Computed values

- adsorbate-free Ru (0001) facet, surface Ru atom (bonded to 9 Ru, and to C of the adsorbate; level with the adsorbate-free surface's top heavy atom; one of 3 alike) beside reacted ZnMe2 (split into CH3Zn (on Ru) and CH3 (on Ru)), surface concentration Γ = 0.99 nm⁻²: r2SCAN ΔSCF on r2SCAN+rVV10 geometries (remark: its lab check passed, but had no case like this; other products may be lower) Ru 3d5/2 core-electron binding energy (CEBE) from E$_{F}$ on a scale anchored to one measured line 279.78 eV, Ru 3d5/2 chemical shift referenced to the substrate's own Ru 3d5/2 line -0.22 eV, initial-state Ru 3d5/2 chemical shift referenced to the substrate signal -0.17 eV, final-state term of ΔE$_{B}$(Ru 3d5/2) relative to the substrate peak -0.05 eV
- clean RuAl(110), surface Ru atom (bonded to 6 Al and 4 Ru, and to N of the adsorbate; 0.2 Å above the adsorbate-free surface's top heavy atom) beside intact adsorbed NF3, surface concentration Γ = 1.00 nm⁻²: r2SCAN ΔSCF on r2SCAN+rVV10 geometries (remark: its lab check passed, but had no case like this; its calibration, in a metal, may not carry over; at best metastable, as a reacted form is lower) Ru 3d5/2 core-electron binding energy (CEBE) from E$_{F}$ on a scale anchored to one measured line 279.02 eV
- gaseous (2,4-dimethylpentadienyl)(ethylcyclopentadienyl)ruthenium (Ru(EtCp)(dmpd)), Ru atom (bonded to 10 C), isolated molecule: r2SCAN ΔSCF on r2SCAN+rVV10 geometries (remark: its lab check passed, but lacked some of these elements; its calibration, in a metal, may not carry over; less sure for a transition metal in a compound) Ru 3d5/2 BE (vs. E$_{vac}$, one-point calibration to experiment) 285.61 eV